{"compound": "m-phase Hf0.5Zr0.5O2 (P21/c) containing barium at 6.25% and tantalum at 12.5% of all cations", "system": "zero pressure, one Hf13Zr13Ta4Ba2O64 SQS", "method": "r2SCAN+rVV10", "remark": "the monoclinic phase is strongly distorted", "Q_Bader(Ta), mean [e]": 3.02, "Q_Bader(Hf), mean [e]": 2.72, "Q_Bader(Zr), mean [e]": 2.68, "Q_Bader(Ba), mean [e]": 1.55, "Q_Bader(O), mean [e]": -1.34}
{"compound": "HfO2 in the centrosymmetric orthorhombic Pbcn structure with tantalum substituting for 6.25% of the cations and nitrogen for 3.12% of the anions", "system": "zero pressure, one Hf30Ta2O62N2 SQS", "method": "r2SCAN+rVV10", "Q_Bader(Ta), mean [e]": 2.92, "Q_Bader(Hf), mean [e]": 2.74, "Q_Bader(O), mean [e]": -1.37, "Q_Bader(N), mean [e]": -1.63}
{"compound": "polar Pca2₁ ZrO2 with cation-site fractions of 3.12% Ca and 6.25% Ta", "system": "zero pressure, one Zr29Ta2CaO64 SQS", "method": "r2SCAN+rVV10", "Q_Bader(Ta), mean [e]": 3.04, "Q_Bader(Zr), mean [e]": 2.69, "Q_Bader(Ca), mean [e]": 1.58, "Q_Bader(O), mean [e]": -1.34}
{"compound": "Ta/N co-substituted tetragonal HfO2 of space group P42/nmc, with Ta on 3.12% of cation sites and N on 1.56% of anion sites", "system": "zero pressure, one Hf31TaO63N SQS", "method": "r2SCAN+rVV10", "remark": "the tetragonal cell is distorted, and is tetragonal only on average", "Q_Bader(Ta), mean [e]": 2.92, "Q_Bader(Hf), mean [e]": 2.73, "Q_Bader(O), mean [e]": -1.36, "Q_Bader(N), mean [e]": -1.68}
{"compound": "random hcp Ru0.833Ta0.167 alloy", "method": "r2SCAN meta-GGA", "⟨q_Bader(Ta)⟩ [e]": 1.26, "⟨q_Bader(Ru)⟩ [e]": -0.25}
{"compound": "TaN", "space_group": "No. 187", "method": "r2SCAN meta-GGA", "mean net Bader charge per Ta atom [e]": 1.66, "mean net Bader charge per N atom [e]": -1.66}
{"compound": "monoclinic (P21/c) ZrO2 with Ta on 12.5% of cation sites and N on 6.25% of anion sites", "system": "zero pressure, one Zr28Ta4O60N4 SQS", "method": "r2SCAN+rVV10", "Q_Bader(Ta), mean [e]": 2.93, "Q_Bader(Zr), mean [e]": 2.67, "Q_Bader(O), mean [e]": -1.33, "Q_Bader(N), mean [e]": -1.64}